Calculated properties

beta-SnF2 in P212121; r²SCAN (remark: without LO-TO splitting); maximum zone-center phonon frequency (no LO-TO splitting): 454 cm^-1
Mg$_{6}$NiO$_{8}$ in Fm$\bar{3}$m; HSE; high-frequency relative permittivity: 3.53; optical index n: 1.88; optical anisotropy Δn: 0.000; normal-incidence reflectivity from ε$_{∞}$: 0.093; electronic polarizability: 15.8 Å³ per formula unit